Simulation summary

Formula  Symmetry  System  Method  Remark  Formation energy per atom [eV per atom]
Fe3Co3NiPd2  P31m  -  PET-OMat-S (machine-learned potential)  -  0.06
Mg$_{2}$ZnCdSn$_{4}$O$_{12}$  Pm, monoclinic  -  PBE  -  -1.72
Na2TaNbO6  R3  -  PBEsol  doubtful: it includes the strain energy of another functional's geometry  -2.62
TaW  Cmmm, orthorhombic  -  PBE  -  -0.06
SiGe$_{5}$C$_{6}$  P31m, trigonal  -  PBEsol  -  0.26
HfZrTi2O8  Pmmm  -  PBEsol  -  -3.27
InAlSe$_{3}$  R3c, rhombohedral  -  PBE  -  -0.61
Ga$_{2}$TeSe  P3m1, trigonal  -  PET-OMat-S+D3(BJ) (machine-learned potential)  -  -0.41
TaV4  C2/m  -  PBE  -  0.04
Y$_{2}$Re$_{4}$SiGeC$_{2}$  Amm2, orthorhombic  -  PBE  -  -0.39
NbMo$_{2}$  P$\bar{3}$m1, trigonal  -  PBEsol  -  0.30
B$_{3}$N$_{2}$P  Cm, monoclinic  -  LDA  doubtful: it includes the strain energy of another functional's geometry  -0.71
MoGeSi  I4mm, tetragonal  -  rSCAN  doubtful: it includes the strain energy of another functional's geometry  -0.26
BiSbSe$_{2}$Te  R3m, rhombohedral  two-dimensional (2D) nanosheet, 1L nanosheet  LDA  doubtful: it includes the strain energy of another functional's geometry  -0.17
In2CTe  R3m  -  PET-OMat-S (machine-learned potential)  -  0.47
NaLiCa$_{6}$N$_{2}$  P$\bar{6}$m2, hexagonal  -  PET-OMAD-S (machine-learned potential)  -  -0.50